Computed values

Task: estimate the r2SCAN+U+rVV10 result for Bi₂CoO₅ [P1̄, No. 2].
Answer: density 8.93 g/cm³ and energy above competing phases 44 meV/atom